| Compound | System | Theory | Remark | Lower limit of log10(uptake rate on oxidized Ru / uptake rate on SiO2) at 250 °C | Upper bound on log10(rox-Ru/r_SiO2) at 250 °C |
|---|---|---|---|---|---|
| disordered RuO2 layer on Ru(0001), with 3.8 OH per nm² (a model of ruthenium's native oxide) versus amorphous SiO2 with 4.1 OH per nm² | initial uptake of MoCl5 after the inhibitor (dimethylamino)trimethylsilane (100 Pa; a full layer wherever it stays), precursor at 10 Pa | transition-state theory on rev-vdW-DF2//r2SCAN+rVV10 (no better than guessing on published processes) | this method missed its lab check on sticking probabilities; first steps on ideal surfaces, not a film's selectivity; one patch of a glass that a learned potential made; the limits are for a further step that takes 1 s or no time; the slab has a lower form; this approach missed its lab check on selectivity; uptake on oxidised Ru may be too low | -0.9 | 5.2 |